{"compound": "NaAlSi", "space_group": "P4/nmm", "method": "LDA", "formation energy [eV per atom]": -0.09}
{"compound": "Cs2K2SnGeF12", "space_group": "C2", "method": "r2SCAN", "formation energy [eV per atom]": -2.96}
{"compound": "Ta4Mo", "space_group": "I4/m", "method": "r2SCAN", "formation energy [eV per atom]": -0.10}
{"compound": "Cd2Zn3S4Se", "space_group": "I-4m2", "method": "MACE-MPA-0 (machine-learned potential)", "formation energy [eV per atom]": -0.72}
{"compound": "CsKAl2Te4", "space_group": "C2", "method": "r2SCAN", "formation energy [eV per atom]": -0.97}
{"compound": "La4CoNi3O10", "space_group": "P-1", "method": "r2SCAN", "formation energy [eV per atom]": -2.53}
{"compound": "Co2IrNi3GeSi5", "space_group": "Pmm2", "method": "r2SCAN", "formation energy [eV per atom]": -0.31}
{"compound": "Ca2Rh2SiGeN2", "space_group": "P21/m", "method": "r2SCAN", "formation energy [eV per atom]": -1.01}
{"compound": "Cs2SeF4Cl2", "space_group": "I4/m", "method": "HSE06", "remark": "doubtful: it includes the strain energy of another functional's geometry", "formation energy [eV per atom]": -1.91}
{"compound": "Sn2SeSO10", "space_group": "C2", "method": "r2SCAN", "formation energy [eV per atom]": -1.31}
{"compound": "Mo2CSi", "space_group": "P-6m2", "method": "r2SCAN+SOC", "formation energy [eV per atom]": -0.10}
{"compound": "Zr3SOSe3Te", "space_group": "Cm", "method": "r2SCAN+D3(BJ)", "formation energy [eV per atom]": -1.82}
{"compound": "wolframite-type gallium niobate", "method": "LAK", "remark": "doubtful: it includes the strain energy of another functional's geometry", "formation energy [eV per atom]": -2.58}
{"compound": "Mg2MnI6", "space_group": "P-31m", "system": "ultrathin sheet, 1 layer", "method": "SCAN+rVV10", "formation energy [eV per atom]": -1.23}
{"compound": "Mg2ScCd", "space_group": "I4/mmm", "method": "r2SCAN-L", "formation energy [eV per atom]": -0.13}
{"compound": "Fe5Rh", "space_group": "C2/m", "method": "PBEsol", "formation energy [eV per atom]": 0.02}